DFT results

Cd2Mg3ZnTe6 (P1) by PBEsol+D3 → atomic volume 32 A^3/atom